{"formula": "CuNi2Co3", "sg": "P4/mmm", "xc": "MACE-MPA-0 (machine-learned potential)", "B0 [GPa]": 205}
{"formula": "V3Cr7W2", "sg": "Immm", "xc": "DFT-PBEsol", "B0 [GPa]": 267}
{"formula": "antiperovskite Ca3NBi", "sg": "Pm-3m", "xc": "DFT-PBEsol", "B0 [GPa]": 59}
{"formula": "PbGeCl2I2", "sg": "P-1", "xc": "rVV10", "B0 [GPa]": 16}